Computed values

Compound  Space group  System  Theory  Result
Cu3SnO4 (copper tin oxide)  Cm, #8  (1 0 0) face, Sn termination above 2 Cu  r2SCAN meta-GGA  electron work function 4.72 eV
alpha-B  R-3m  Si on B's site, site 18h at 0.14 0.86 0.14  r²SCAN with HSE06 band edges  charge-state transition level (+/0) referenced to the VBM 1.11 eV; donor ionization energy (+/0) 0.99 eV; acceptor ionization energy (0/−) 1.69 eV; charge-state transition level (0/−) under the CBM 0.42 eV
TiP-type ZrAs  P63/mmc  (10-10) surface, ending in As (out of Zr2As) over 2 Zr (out of Zr2As) and 2 As  r2SCAN meta-GGA  surface energy σ 1.17 J m-2
Hf3N2O3  Cm, #8  Cl_O center, 2a site at (0.91, 0, 0.82)  r²SCAN with HSE06 band edges  photoluminescence linewidth at room temperature for recombination of a valence-band hole with the defect in charge state 0 0.60 eV